{"compound": "rubidium magnesium oxide Rb2MgO2", "space_group": "Ibam, No. 72", "method": "r2SCAN meta-GGA", "remark": "without LO-TO splitting", "highest Γ-point phonon frequency [cm^-1]": 544}